Crystal  System  Theory  d$_{avg}$(Ti–Cl) [Å]  Mean titanium–oxygen distance for inner-sphere water ligands [Å]  H-bond count with outer waters (solute as donor)  n$_{HB}$ accepted from outer-shell waters
[TiCl$_5$(H$_2$O)]2- in aqueous media  S = 1/2 state in an octahedral environment  B3LYP-D4/C-PCM with 12 explicit outer waters  2.473  2.078  2  9